First-principles data

crystal  space group  theory  density of states within about 0.2 eV of the Fermi energy [states/eV per atom]  average Fermi velocity [10⁵ m/s]
Cu2NF  P-4m2  LDA  0.310  3.705